Simulation summary

Task: estimate the PBE result for the (100) surface plane of tetragonal RbMoRuAs₂ (rubidium molybdenum ruthenium arsenide) (I-4m2, #119) (7.8 Å thick film).
Answer: surface energy 1.07 J/m²

Task: estimate the PBE result for the (100) surface of MnP-type VAs (Pnma) (11.7 Å film).
Answer: surface energy 2.17 J/m²

Task: estimate the SCAN result for the (11-20) surface of KO3Br (R3m) (6.0 Å film) (remark: doubtful: it includes the strain energy of another functional's geometry).
Answer: surface energy 0.20 J/m²

Task: estimate the LDA result for the (11-20) surface of InGaPSb (R3m) (6.4 Å film) (remark: doubtful: it includes the strain energy of another functional's geometry).
Answer: surface energy 0.73 J/m²

Task: estimate the PET-OMat-S (machine-learned potential) result for rhombohedral intermetallic CoAl(11-20) surface (R-3m, #166) (9.4 Å thick film).
Answer: surface energy 1.86 J/m²

Q: What does r²SCAN give for rhombohedral intermetallic MgZr(11-20) surface (R-3m, #166) (7.6 Å thick film)?
A: The surface energy is 1.43 J/m².

Task: estimate the PET-MAD-S 1.6 (machine-learned potential) result for the (11-20) surface plane of trigonal GaAlP₂ (gallium aluminum phosphide) (P3m1, #156) (3.9 Å thick film).
Answer: surface energy 0.72 J/m²

Q: What does PET-OMAD-S (machine-learned potential) give for trigonal Ga₃P₂Sb(11-20) surface (P3m1, #156) (7.9 Å thick film)?
A: The surface energy is 0.61 J/m².

Task: estimate the LDA result for the (010) surface plane of orthorhombic PtGe₂ (platinum germanide) (Pnnm, #58) (6.2 Å thick film) (remark: doubtful: it includes the strain energy of another functional's geometry).
Answer: surface energy 1.30 J/m²

Task: estimate the PBEsol result for rutile CrO₂(001) surface (5.8 Å thick film).
Answer: surface energy 1.42 J/m²

Task: estimate the LDA result for the (11-20) surface of L11 CuNi (R-3m) (6.2 Å film).
Answer: surface energy 2.63 J/m²

Q: What does PET-OMat-S (machine-learned potential) give for orthorhombic intermetallic TiTaAl₄(010) surface (Amm2, #38) (5.9 Å thick film)?
A: The surface energy is 1.77 J/m².

Task: estimate the LDA result for orthorhombic Ga₂SeS(100) surface (Pmn2₁, #31) (9.3 Å thick film) (remark: doubtful: it includes the strain energy of another functional's geometry).
Answer: surface energy 0.70 J/m²

Task: estimate the PBEsol result for monoclinic AlBN₂(010) surface (Cm, #8) (6.8 Å thick film).
Answer: surface energy 1.56 J/m²

Q: What does PBEsol give for orthorhombic Ca₂Ge(010) surface (7.2 Å thick film)?
A: The surface energy is 0.86 J/m².

Task: estimate the EAM (force field) result for orthorhombic intermetallic CoFe(010) surface (Cmmm, #65) (16.0 Å thick film).
Answer: surface energy 1.77 J/m²

Task: estimate the revPBE result for CaF2-type CoSi₂(111) surface (15.3 Å thick film) (remark: doubtful: it includes the strain energy of another functional's geometry).
Answer: surface energy 1.33 J/m²

Q: What does SevenNet-0 (machine-learned potential) give for cubic Ta(001) surface (Im-3m, #229) (5.0 Å thick film)?
A: The surface energy is 2.53 J/m².
Experimentally, Ta (Im-3m) has a mean surface energy of 2.5 J/m² (solid-vapor, at the melting point).

Task: estimate the PET-OMAD-S (machine-learned potential) result for ThCr2Si2-type BaPd₂As₂(100) surface (4.4 Å thick film).
Answer: surface energy 0.64 J/m²

Task: estimate the PBE result for bronze-phase TiO₂(001) surface (18.8 Å thick film) (remark: doubtful: it includes the strain energy of another functional's geometry).
Answer: surface energy 0.39 J/m²
Measurements on TiO2 (rutile, P42/mnm) find a mean surface energy of 2.2 J/m² (calorimetry).

Q: What does LDA give for orthorhombic Pt₂GeSi(100) surface (Pmma, #51) (7.5 Å thick film) (remark: doubtful: it includes the strain energy of another functional's geometry)?
A: The surface energy is 1.14 J/m².

Q: What does LDA give for the (100) surface plane of tetragonal SrScSi₄ (strontium scandium silicide) (I-4m2, #119) (4.2 Å thick film) (remark: doubtful: it includes the strain energy of another functional's geometry)?
A: The surface energy is 0.99 J/m².

Q: What does PBE+D4 give for the (101) surface of theta-Al2Cu (I4/mcm) (5.6 Å film) (remark: doubtful: it includes the strain energy of another functional's geometry)?
A: The surface energy is 1.56 J/m².

Task: estimate the rigid-ion Morse (force field) result for theta-Al₂O₃(001) surface (16.4 Å thick film).
Answer: surface energy 2.47 J/m²
In experiments on Al2O3 (phase not stated), the mean surface energy is 0.905 J/m² (face).